Calculated properties

HSE06+D4 gives AlBeGaO₄ (space group P2₁/m) (remark: doubtful: it includes the strain energy of another functional's geometry) an energy relative to the composition-weighted average of BeGa₂O₄ and BeAl₂O₄ in their P21/m forms of 7.068 meV/atom.